Calculated properties

1. Ni7ZnSb2As2 in I4/mmm: r²SCAN bare intraband plasma frequency ħω_p 3.98 eV, minimum unscreened plasma energy over polarizations 2.57 eV, lowest bulk plasmon energy 16.95 eV, plasmonic quality factor −ε1/ε2 at 633 nm 0.47, fraction of incident sunlight absorbed by an opaque specimen 33 %, fraction of daylight transmitted by a 10-nm-thick film 24 %
2. Ga5Ir4Pt in #123: r²SCAN bare intraband plasma frequency ħω_p 5.86 eV, minimum unscreened plasma energy over polarizations 5.58 eV, lowest bulk plasmon energy 20.40 eV, plasmonic quality factor −ε1/ε2 at 633 nm 0.14, fraction of incident sunlight absorbed by an opaque specimen 41 %, fraction of daylight transmitted by a 10-nm-thick film 35 %
3. B3NiSc in #63: r²SCAN bare intraband plasma frequency ħω_p 2.95 eV, minimum unscreened plasma energy over polarizations 2.51 eV, lowest bulk plasmon energy 21.57 eV, fraction of incident sunlight absorbed by an opaque specimen 46 %, fraction of daylight transmitted by a 10-nm-thick film 25 %, hyperbolic bandwidth 0.00 eV
4. La4IrNSe2 in P2/m: r²SCAN+rVV10 bare intraband plasma frequency ħω_p 2.23 eV, minimum unscreened plasma energy over polarizations 1.93 eV, lowest bulk plasmon energy 10.89 eV, fraction of incident sunlight absorbed by an opaque specimen 67 %, fraction of daylight transmitted by a 10-nm-thick film 59 %, hyperbolic bandwidth 0.00 eV
5. delta-H2Ti: r²SCAN bare intraband plasma frequency ħω_p 3.06 eV, lowest bulk plasmon energy 12.56 eV, plasmonic quality factor −ε1/ε2 at 633 nm 0.15, fraction of incident sunlight absorbed by an opaque specimen 44 %, fraction of daylight transmitted by a 10-nm-thick film 28 %, average interband contribution to Im(ε) in the 800–2500 nm range 33
6. Ag2AuPd in #216: r²SCAN bare intraband plasma frequency ħω_p 6.75 eV, plasmonic quality factor −ε1/ε2 at 633 nm 0.65, fraction of incident sunlight absorbed by an opaque specimen 31 %, fraction of daylight transmitted by a 10-nm-thick film 36 %, average interband contribution to Im(ε) in the 800–2500 nm range 17
7. AuInPd3 in #63: r²SCAN bare intraband plasma frequency ħω_p 5.54 eV, minimum unscreened plasma energy over polarizations 5.41 eV, plasmonic quality factor −ε1/ε2 at 633 nm 0.40, fraction of incident sunlight absorbed by an opaque specimen 36 %, fraction of daylight transmitted by a 10-nm-thick film 28 %, hyperbolic bandwidth 0.00 eV
8. In2MgPd8 in #12: r²SCAN bare intraband plasma frequency ħω_p 4.56 eV, minimum unscreened plasma energy over polarizations 4.17 eV, plasmonic quality factor −ε1/ε2 at 633 nm 0.42, fraction of incident sunlight absorbed by an opaque specimen 36 %, fraction of daylight transmitted by a 10-nm-thick film 28 %, hyperbolic bandwidth 0.00 eV